Calculated properties

[LAK on r2SCAN geometries] amorphous multicomponent oxide with In, Ga and Zn cations in a mole ratio of 1:4:1, O atom (bonded to 1 Ga and 2 Zn; 2.65 Å from the defect) at interstitial H (charge -1; as H on metal; nearest metals Zn at 1.7 Å, Zn at 1.7 Å, Ga at 2.6 Å, Ga at 3.1 Å and In at 3.3 Å) (remark: such values missed their lab check; a learned potential made the glass; usually not the lowest form at this charge): quadrupole coupling C_Q of ¹⁷O = -4.38 MHz